First-principles data

[r²SCAN+D4] LaSiC6 [No. 191], orbitals: C La Si: relative contribution of carbon s orbitals to the Fermi-level density of states of an unsupported layer = 0.00 %, C p-orbital character of the states at EF in the freestanding monolayer = 42 %, relative contribution of lanthanum s orbitals to the Fermi-level density of states of an unsupported layer = 3 %, La-d fraction of N(EF) for the isolated layer = 23 %, La f PDOS as a share of the isolated-layer DOS at EF = 11 %, relative contribution of silicon s orbitals to the Fermi-level density of states of an unsupported layer = 4 %